Computed values

crystal	case	method	remark	segregation energy from a substitutional site in bulk RuAl (negative if bound) [eV]
Mg substituting for Ru at the Σ5 (310)[001] symmetric tilt grain boundary in CsCl-type RuAl	substituting for Ru 1.7 Å from the boundary plane, one solute atom per 0.84 nm²	r2SCAN meta-GGA	not checked against measurements	0.34